Calculated properties

With PBE0+SOC, we obtain for RbBaF3 [R3c] a softest optical mode frequency at q = 0 (negative if unstable) of 70.92 1/cm.

With PET-OMAD-S (machine-learned potential), we obtain for RhIr2V [No. 123] ((110) in-plane biaxial strain of +2%) (remark: without LO-TO splitting) a maximum zone-center phonon frequency (no LO-TO splitting) of 204 1/cm.